Calculated properties

Mn-Fe-Ni compound MnFe<sub>2</sub>Ni<sub>3</sub> (Pmmm), (1 1 0) face, 4.0 Å film / r²SCAN (remark: doubtful: it includes the strain energy of another functional's geometry) / surface energy per unit area 2.0 J/m²
ruthenium nickel germanide (RuNiGe<sub>2</sub>) (Pmc2<sub>1</sub>), (0 1 0) face, 18.5 Å film / r²SCAN (remark: doubtful: it includes the strain energy of another functional's geometry) / surface energy per unit area 2.6 J/m²
manganese niobium oxide (MnNbO<sub>4</sub>) (Cmmm) / PBEsol / largest single-site spin moment (m<sub>max</sub>) 3.014 μ_B
thallium titanium selenide (TlTi<sub>5</sub>Se<sub>8</sub>) (C2/m), neutral Tl self-interstitial (Tl<sub>i</sub>), 28-atom cell / GFN1-xTB (tight binding) (remark: doubtful: it relaxed to a cell whose proportions differ from the given one's by over 8%) / electronic density of states near the Fermi level (within about 0.4 eV) 1.742 states/eV per atom
wurtzite aluminum nitride, (11-20) face, 9.4 Å film / PBE / surface energy per unit area 2.2 J/m²
HfTiSi4 (F222), (110) surface, 6.3 Å film / PBEsol / electron affinity χ 4.1 eV
Mo2SBr2 (Cmcm), neutral Br-on-S antisite (6-fold site), 30-atom cell, from the pure elements / r²SCAN+rVV10 / defect formation enthalpy ΔH<sub>f</sub> 3.0 eV
Ag3HgLi12 (Pm-3m) / PBE / V/N 17 Å^3/atom
S<sub>4</sub>SeTe<sub>3</sub>Tl<sub>8</sub> (Cmm2), neutral Se on the Te site (Se<sub>Te</sub>) (site 2 of 2), 32-atom cell, from the pure elements / LDA (remark: doubtful: it includes the strain energy of another functional's geometry) / defect formation enthalpy ΔH<sub>f</sub> -0.1 eV
cobalt hafnium silicide (Co<sub>2</sub>HfSi<sub>2</sub>) (I4/mmm), (1 0 0) face, 7.4 Å film / PBEsol / electronic density of states near the Fermi level (within about 0.2 eV) 0.975 states/eV per atom
magnesium zinc oxide (MgZn<sub>2</sub>O<sub>3</sub>), (010)-oriented slab, about 15 Å thick ({110} on the underlying cubic axes) / r²SCAN / VBM depth below vacuum 6.3 eV
BiSbI6 (R3), sheet, 2 layers / PBE+D3(BJ) / VBM depth below vacuum 6.1 eV